Calculated properties

K2Nb2O7Sr (I4/mmm)
functional: HSE06 hybrid DFT
computed band gap: 2.91 eV

GaAl3As4 (I-43m)
functional: HSE06 hybrid DFT
computed band gap: 2.08 eV
experiment: Ga0.25Al0.75As (alloy, F-43m): band gap 2.0 eV (300 K, indirect, Schottky barrier photoresponse)

AlAuCuInTe4 (I-4)
functional: the study of doping limits (r2SCAN, against HSE06's band edges)
n-type Fermi-level pinning position below the conduction band edge: 0.59 eV
p-type Fermi-level pinning energy above the valence-band maximum: -0.10 eV

Bi2SrTe4 (R-3m)
functional: r2SCAN+rVV10
net magnetization: 0.00 Bohr magnetons per atom

TaTi2Tl (Cmcm)
functional: r2SCAN meta-GGA
net magnetization: 0.00 Bohr magnetons per atom

Rb2Ti6O13 (C2/m), neutral O vacancy
functional: r2SCAN meta-GGA
net magnetic moment of the vacancy supercell relative to the pristine supercell: 0.00 μ_B

Bi2SbTe3 (P-3m1)
functional: r2SCAN+D4
shear modulus G: 19 GPa
E: 46 GPa

Cu3SbTe4 (I-42m), N interstitial defect
functional: r2SCAN+rVV10
single-atom nitrogen binding energy in the host: -2.40 eV
ΔV on adding one N atom: 5.5 Å³
M_tot(host cell + one N atom) − M_tot(host cell): 0.00 μ_B

BaVO3 (P-3m1)
functional: r2SCAN meta-GGA
maximum atomic magnetic moment μ_max: 1.12 μ_B
saturation magnetization: 0.00 T
min(E_non-FM) − EFM: -5 meV per magnetic atom

Nb2Se3 (P21/m)
functional: r2SCAN+rVV10
incompressibility: 81 GPa

BrO3RbU (P21/m)
functional: r2SCAN+rVV10
shear modulus G: 18 GPa
E: 44 GPa

ScPdGe (P-62m)
functional: r2SCAN+rVV10
E_form: -0.99 eV per atom

GeInTe (R-3m)
functional: r2SCANh
E_form: -0.30 eV per atom

MnO3Ti-I
functional: r2SCAN+U+rVV10
shear modulus G: 70 GPa
E: 187 GPa

NaCl-type BZr
functional: r2SCAN meta-GGA
E_form: -0.44 eV per atom

O9W2Zn3 (P21/m), (101) facet
functional: band alignment (HSE06, as a correction to r2SCAN)
HSE06 conduction band offset relative to cubic SiC: 1.53 eV
hole barrier height Φh from cubic-phase SiC (HSE06): 1.49 eV
HSE06 limiting barrier height for carriers from cubic SiC at the most stable facet: 1.49 eV